| formula | symmetry | case | functional | remark | result |
|---|---|---|---|---|---|
| vapor-phase conversion of TaCl5 and Zn(C2H5)2 into Ta(C2H5)Cl4 and Zn(C2H5)Cl by exchange of ligands | - | - | r2SCAN-D4//ωB97X-D3(BJ) | not checked against measurements | ΔH_r(T = 298 K) -38.3 kJ mol⁻¹ |
| an isolated pair of neutral Sr and Pt atoms | - | lowest electronic state found, relative to the separate atoms | scalar-relativistic Hartree-Fock | not checked against measurements; lacks spin-orbit coupling, which matters here | interaction energy at a separation of 1.8 Å 5.708 eV; interaction energy at a separation of 2 Å 1.877 eV; interaction energy at a separation of 2.2 Å 0.300 eV |
| tetragonal (P42/nmc) ZrO2 with Ba on 3.12% of the cation sites and compensating vacancies on 1.56% of the O sites | - | clamped to the polar phase's (111) plane at -2% biaxial strain, in its own lowest orientation, one quasi-random Zr31BaO63 cell | HSE06 on r2SCAN+rVV10 geometries | not checked against measurements; the tetragonal cell is distorted, and is tetragonal only on average | highest occupied electronic level measured from that of the polar Pca2_1 film, with energies lined up at the anions -0.10 eV; conduction-band offset relative to the polar Pca21 film (anion-aligned) 0.20 eV |
| iridium monosilicide | No. 62 | hydrogen interstitial migration, direction of most rapid transport [010], excluding tunnelling effects | RPBE + harmonic transition-state theory on rescaled r2SCAN geometries and vibrations | not checked against measurements | log₁₀ D (D in m²/s) at 100 °C -12.1; log₁₀ D (D in m²/s) at 400 °C -9.6; log₁₀ D (D in m²/s) at 800 °C -8.4; Arrhenius activation energy E_a of diffusion at 400 °C 0.41 eV; base-10 logarithm of the Arrhenius prefactor for diffusion in m²/s at 400 °C -6.5 |